Formula & Case & Method & Remark & Result \\
\hline
otherwise passivated Si(001)-(2×1):Cl surface & reaction P(SiH3)3(g) → P(SiH3)2* + SiH3* (dissociative adsorption) at the two atoms of one dimer (bare Si and bare Si), 2.36 nm² cell & transition-state theory on r2SCAN+rVV10 & this method missed its lab check on barriers & log10 of the rate constant of crossing the barrier in s⁻¹ (from the adsorbed state, 1000 °C) 11.3 \\
4H-SiC & Al at the C position, on the hexagonal site of C, net spin 1 μB at charge 0 and 0 μB at charge -1, in a metastable form at charge -1 & HISS & the same atoms are lower as another defect & mass-weighted displacement ΔQ between the charge states (0/-1) 0.80 amu^½ Å; largest displacement of an atom between the charge states (0/-1) 0.06 Å \\
bare Re(0001) & ordered monolayer of the phosphonic acid C10H6F17O3P (R-PO(OH)2 → RPO3H* + ½ H2, R = 1H,1H,2H,2H-perfluorodecyl), 3.05 molecules per nm², 1 per cell & r2SCAN+rVV10 on rev-vdW-DF2 geometries & not checked against measurements & reaction energy per molecule (from the uncoated surface and the gas, negative if favourable) -3.27 eV; work function of the uncoated surface 5.17 eV \\
amorphous oxide with a metal composition of In:Ga:Zn = 2:1:3 & Zn atom (neighbours O at 1.95, 2.01 and 2.02 Å; H at 1.68 Å; nearest metal Zn at 2.67 Å; 1.68 Å from the defect) at interstitial H (charge -1; as H on metal; nearest metals Zn at 1.7 Å, Zn at 1.9 Å, Zn at 2.5 Å, Zn at 2.8 Å and Zn at 3.1 Å) & HSE06 on r2SCAN geometries & such values missed their lab check; a learned potential made the glass; usually not the lowest form at this charge; includes a lasting rearrangement of the glass & quadrupole coupling C_Q of ⁶⁷Zn 17.8 MHz; field-gradient asymmetry η 0.53 \\
monoclinic HfO$_{2}$ & Mg at the Hf position, charge +1, 1 unpaired electron & HSE & - & distance from Mg to O (the 7th nearest O) 2.43 Å; stretching force constant between Mg and O (the 7th nearest O) 0.1 eV/Å² \\
layered hexagonal (held flat) AlN with Sr on 8.33% of the cation sites and Ge on 8.33% of the cation sites & stress-free, one quasi-random Al40Sr4Ge4N48 cell & r2SCAN+rVV10 & - & effective coordination number of N 4.1; mean bond length of N 1.959 Å \\
extra Y atom in amorphous fluorosilicate glass (SiOF) with 7% F & mean over cells' lowest sites & DD-PBE0 on r2SCAN geometries & not checked against measurements; the glass is a bond-switching model; charge or spin leaves the guest in some cells & transition level above valence band (+1/0) 8.23 eV \\
Sn at the coincidence boundary between Ru (0001) and WC-prototype TaN (0001) terminated by N & one solute atom per 1.01 nm², matched at 16:13 surface cells, rotated by 13.9°, TaN strained by 2.2% and 2.2% & RPBE & not checked against measurements; an idealized interface, with no sites tried inside the TaN & segregation energy from a substitutional site in bulk Ru (negative if bound) (most stable site) -0.43 eV \\
adsorbate-free Al (111) facet & Si atom (bonded to 2 N and 2 C) of intact adsorbed SiMe2(NMe2)2, coverage 0.91 per nm² & r2SCAN ΔSCF on r2SCAN+rVV10 geometries & its lab check passed, but had no case like this; the hole is probably overscreened in this small cell & core-level Si 2p3/2 binding energy (from the Fermi level, calibrated to one measured line) 102.21 eV \\
surface reaction HCOOH_ads → COOH_ads + H_ads on Ru(10$\bar{1}$5) with 5.9 × 10¹⁴ cm⁻² of preadsorbed C$_{2}$H$_{5}$ & 1.35 nm² cell & harmonic transition-state theory on optB88-vdW//rev-vdW-DF2 & the same calculation in rev-vdW-DF2 missed its lab check on clean surfaces' barriers; the layer rearranges into a lower form than its reference; the layer rearranges into a higher form than its reference, and a lower one may exist; the layer has a lower arrangement that the search missed; the search may have missed a lower arrangement of the layer & log10 of the backward rate constant in s⁻¹ (300 °C, per site at unit coverages) 0.2 \\
C-alloyed SrZrO$_{3}$ perovskite with 1 C on the Zr sublattice per 8 formula units & stress-free, space group P1 & r2SCAN+rVV10 & not checked against measurements & largest displacement of O from its ideal site 0.77 Å \\
reaction of the OH⁻ anion with In(OH)$_{2}$(H$_{2}$O)–OIn(OH)$_{2}$(H$_{2}$O) (model compound for In$_{2}$O$_{3}$) that cleaves the In–O linkage in water & 3 further explicit waters, etchant at 1 mol/L, hydrolysis & PBE0-D3(BJ)/SMD//B3LYP-D4 & this method missed its lab check; includes the metal's uptake of water; the metal may hold too few waters; forms with a further bridge, which can be much lower, were left out & Gibbs energy of the reactant complex relative to the separated reactants (25 °C) -47.9 kJ/mol; Gibbs energy of the product complex relative to the separated reactants (25 °C) -35.2 kJ/mol \\